Computed values

| Formula | Symmetry | System | Theory | Remark | Result |
|---|---|---|---|---|---|
| Sr₂CrN₃ | P1̄ | (001) surface plane, 12.1 Å film | r2SCAN+rVV10 | - | E_vac − E_CBM 2.14 eV |
| CrPO₅ | Cc | tungsten at the chromium position, 1 in 4 | WC | doubtful: it includes the strain energy of another functional's geometry | substitution energy -1.73 eV |
| β-MoGe2 | I4/mmm | (100) surface, 4.9 Å film | DFT-r2SCAN | - | surface energy γ 1.81 J m⁻² |
| Ba2MgRuO6 | Fm-3m | Sn substituting for Mg, 1 in 4 | BEEF-vdW | not the ground state | mean density of states in a window of roughly ±0.4 eV centred on EF 0.296 states/eV per atom; spin polarization near the Fermi level 82.25 %; net spin magnetization integrated over the cell 10 μB; maximum local spin moment 1.576 μB |
| MgNi₂H₃ | Cmce | - | EV93 | - | calculated E_gap 0.00 eV |
| HfPdGe | P63mc | neutral Ge-on-Pd antisite, 36-atom cell | DFT-r2SCAN | - | average outward displacement of the defect's nearest neighbors -0.048 Å; maximum change in position of a host atom 0.276 Å |
| Y₂Pt₂Bi | P4/mbm | (100) surface plane, 7.9 Å film | HSE03+SOC | doubtful: it includes the strain energy of another functional's geometry | surface energy γ 1.19 J m⁻² |
| BaMnFeAs₂ | I4̄m2 | copper at the manganese position, 1 in 5 | PBEsol+DMFT | - | largest long-lived d-shell local moment in the paramagnetic state 3.452 μB; largest unscreened (instantaneous) d-shell local moment 3.639 μB |
| 6R-TaSe₂ | - | tin at the tantalum position (site 2 of 2), 1 in 8 | rVV10 | - | mean density of states in a window of roughly ±0.4 eV centred on EF 0.502 states/eV per atom |
| Pd₆NiAl₂ | Fmmm | (001) surface plane, 12.0 Å film | DFT-HSE06 | - | mean density of states in a window of roughly ±0.2 eV centred on EF 0.325 states/eV per atom |
| NbW3Se6Te2 | P3m1 | neutral W-on-Te antisite (site 2 of 2), 36-atom cell | r2SCAN+rVV10 | - | average outward displacement of the defect's nearest neighbors -0.331 Å; maximum change in position of a host atom 0.335 Å |
| Zr₄AgZn | P4/mmm | (101) surface plane, 9.4 Å film | DFT (LDA) | - | calculated E_gap 0.00 eV |
| Sc₂MoSi₂ | P4/mbm | lutetium at the scandium position, 1 in 12 | DFT-r2SCAN | - | substitution energy 0.21 eV |
| HgZn₅S₄Se₂ | P3m1 | arsenic at the sulfur position (site 1 of 4), 1 in 16 | N12 | doubtful: the moment doesn't fit the electron count, so bands are partly filled on this k-mesh | net spin magnetization integrated over the cell 0.538 μB; maximum local spin moment 0.092 μB |
| CaSc₂In₃ | P4/mmm | - | DFT-HSE06 | - | mean density of states in a window of roughly ±0.2 eV centred on EF 0.508 states/eV per atom |
| Sc2ZrN3 | Immm | - | r2SCAN+D3(BJ) | - | mean density of states in a window of roughly ±0.2 eV centred on EF 0.182 states/eV per atom |
| Mg₂YNi | Cmcm | - | DFT-HSE06 | - | calculated E_gap 0.00 eV |
| Mg₂SSe | I4̄2d | (110) surface plane, 10.2 Å film | GAM | - | ionization potential 5.89 eV |
| Sr₃Au₉Ag₂ | C2/m | neutral boron interstitial, 28-atom cell, from the pure elements | MS-B86bl | doubtful: it includes the strain energy of another functional's geometry | formation energy 1.69 eV |
| Ca₅AuSi₂ | Fmmm | - | DFT-PBEsol | doubtful: the average over energy may be far from the value at the Fermi level itself, and can even change the other way | mean density of states in a window of roughly ±0.4 eV centred on EF 0.586 states/eV per atom |
| MoCu₄ | I4/mmm | (110) surface plane, 7.2 Å film | DFT-HSE06 | - | calculated E_gap 0.00 eV |
| Sr8ZnBi5 | I-4 | - | DFT (LDA) | - | mean density of states in a window of roughly ±0.4 eV centred on EF 0.416 states/eV per atom |
| chalcopyrite CdGeP₂ | - | cobalt at the germanium position, 1 in 8 | DFT-HSE06 | doubtful: it includes the strain energy of another functional's geometry | substitution energy 1.54 eV |
| KHS | R3m | (11-20) surface, 9.8 Å film | HISS | - | calculated E_gap 4.55 eV |